Simulation summary

Electrons in PbBAsO5 (space group P31) was studied in HSE06 + SOC, where its Seebeck coefficient at 900 K and a carrier concentration of 1e+18 cm⁻³ equals -707 μV K⁻¹, its Seebeck coefficient at 900 K and a carrier concentration of 1e+19 cm⁻³ equals -509 μV K⁻¹, its Seebeck coefficient at 900 K and a carrier concentration of 1e+20 cm⁻³ equals -312 μV K⁻¹ and its Seebeck coefficient at 900 K and a carrier concentration of 1e+21 cm⁻³ equals -125 μV K⁻¹.

Electrons in Na2SiO2(OH)2·4H2O (space group P-1) was studied in HSE06 + SOC, where its Seebeck coefficient at 900 K and a carrier concentration of 1e+18 cm⁻³ equals -552 μV K⁻¹, its Seebeck coefficient at 900 K and a carrier concentration of 1e+19 cm⁻³ equals -355 μV K⁻¹ and its Seebeck coefficient at 900 K and a carrier concentration of 1e+20 cm⁻³ equals -170 μV K⁻¹.